DFT results

At the r2SCAN meta-GGA level, Hg5Se2Te3 (R3m) (+1.5% uniaxial strain along [1-100], other dimensions held) (remark: without LO-TO splitting) shows a maximum zone-center phonon frequency (no LO-TO splitting) of 163 cm-1.